Compound & Symmetry & Functional & Excess of the least direct gap over the band gap by DD-r2SCANH [eV] \\
\hline
BaLa2O2F4 & P-3m1 & DD-r2SCANH with spin-orbit coupling & 0.00 \\
pure-silica chabazite (silicon dioxide) & - & DD-r2SCANH & 0.01 \\
SrBe3O4 & P-62c & DD-r2SCANH with spin-orbit coupling & 0.00 \\
Li2Si2O5 (lithium disilicate) & Ccc2 & DD-r2SCANH & 0.12 \\